At the r2SCAN meta-GGA level, HfCr2 (P63/mmc) shows a bulk modulus of 115 GPa.
According to r2SCAN+D4, BiTe (P-3m1) has a bulk modulus of 29 GPa.
At the r2SCAN meta-GGA level, Cs3OsO4 (Pnma, #62) shows a bulk modulus of 29 GPa.
At the r2SCAN meta-GGA level, Tl2PbO4 (Fd-3m, #227) shows a bulk modulus of 112 GPa.
According to r2SCAN+rVV10, Y10In3Bi3 (P-62m, #189) has a bulk modulus of 63 GPa.
At the r2SCAN meta-GGA level, Bi3ScS6 (P21/m) shows a bulk modulus of 37 GPa.
At the r2SCAN meta-GGA level, BaMn2Ru4O11 (C2/c, #15) shows a bulk modulus of 177 GPa.
According to r2SCAN meta-GGA, LiGeBO4 (I-4, #82) has a bulk modulus of 98 GPa.
At the r2SCAN+U+rVV10 level, Ca2Ti3O8 (C2/m, #12) shows a bulk modulus of 144 GPa.
According to r2SCAN+rVV10, RbK2TbV2O8 (P-3m1, #164) has a bulk modulus of 54 GPa.
At the DFT (PBEsol) level, ScHf2NbCo8 (R3m) shows a bulk modulus of 218 GPa.
At the r2SCAN meta-GGA level, Cu2ZnSnTe3Se (Cm) shows a bulk modulus of 54 GPa.